DFT results

We ran r2SCAN+rVV10 on MnCuSeAt (P3m1) and found that its largest atomic moment is 4.20 μB, its magnetisation is 0.00 T and its lead of parallel spins over the best other order is -91 meV per magnetic atom.
When Mn4TaS8 (R3m) is calculated with r2SCAN meta-GGA, the volume is 19.8 Å³/atom.
We ran r2SCAN+rVV10 on YBiAl3Se5 (P-31m) and found that its formation energy is -1.04 eV/atom.
When URh2Sn (I4/mmm) is calculated with r2SCAN meta-GGA, the volume is 18.7 Å³/atom.